{"compound": "MgCd₂ZnO₄", "space_group": "Amm2", "method": "PBEsol", "longest distance from O to its first shell of neighbours [Å]": 2.193}
{"compound": "ordered Hf₀.₂₅Zr₀.₇₅O₂", "space_group": "Amm2", "system": "biaxial ε_∥ = +1%, (010) plane", "method": "r2SCAN", "longest distance from O to its first shell of neighbours [Å]": 2.640, "strain normal to the (010) plane [%]": -0.762}
{"compound": "SnGeSi₂O₈", "space_group": "Pmmm", "method": "PBEsol", "longest distance from O to its first shell of neighbours [Å]": 2.196}
{"compound": "Cs₂Li₂SiO₄", "space_group": "P-1", "system": "biaxial ε_∥ = -2.4%, (100) plane", "method": "PBE", "longest distance from O to its first shell of neighbours [Å]": 1.687, "strain normal to the (100) plane [%]": 1.556}
{"compound": "TiVO₄", "space_group": "Cmmm", "system": "uniaxial strain ∥ [001]: -3%", "method": "PBE", "longest distance from O to its first shell of neighbours [Å]": 2.036, "mean transverse strain [%]": 0.958}
{"compound": "HfTiZr₂O₈", "space_group": "P-42m", "system": "uniaxial strain ∥ [001]: +1.5%", "method": "PBE", "remark": "doubtful", "longest distance from O to its first shell of neighbours [Å]": 2.134}
{"compound": "ordered Hf₀.₅Ti₀.₅O₂", "space_group": "P2₁2₁2", "method": "PBE", "longest distance from O to its first shell of neighbours [Å]": 2.191}
{"compound": "ordered Sn₀.₅Si₀.₅O₂", "space_group": "Cmmm", "system": "biaxial ε_∥ = -1.2%, (010) plane", "method": "PBEsol", "longest distance from O to its first shell of neighbours [Å]": 2.297, "strain normal to the (010) plane [%]": 0.290}
{"compound": "Hf₂ZrNbO₈", "space_group": "Pmm2", "method": "PBE", "longest distance from O to its first shell of neighbours [Å]": 2.075}
{"compound": "ScSn2BiO6", "space_group": "Imm2", "system": "at 2 GPa", "method": "PBE", "longest distance from O to its first shell of neighbours [Å]": 2.207, "change in volume [%]": -3.124}
{"compound": "ordered W₀.₇₅Mo₀.₂₅O₃", "space_group": "Pmm2", "system": "uniaxial strain ∥ [010]: +1.2%", "method": "PBE", "longest distance from O to its first shell of neighbours [Å]": 1.918, "mean transverse strain [%]": -0.468}
{"compound": "KNO₃-IV", "system": "biaxial ε_∥ = +3%, (001) plane", "method": "LDA", "longest distance from O to its first shell of neighbours [Å]": 1.255, "strain normal to the (001) plane [%]": -3.116}